Calculated properties

Crystal; System; Functional; Remark; Harmonic frequency ω [1/cm]
α-cristobalite SiO2(101) with a single-silanol density of 4.9 nm⁻²; "gain peak (mostly the O-H stretch of hydrogen-bonded OH bonded to Si; the higher in wavenumber of 2 such) in the infrared difference spectrum (after less before, reacting groups only, field normal to the surface, 20 cm-1 line width) of the step O-SiMe3* + ZrCp(NMe2)3 → O-Zr(C5H5)(NMe2)2* + SiMe3(NMe2) (earlier: SiMe3(NMe2) binds at O-H and loses NMe2 as HNMe2), in-plane cell area of 1.6 nm²"; r²SCAN+rVV10; "such values missed their lab check in r2SCAN+rVV10; the product may have lower forms"; 3532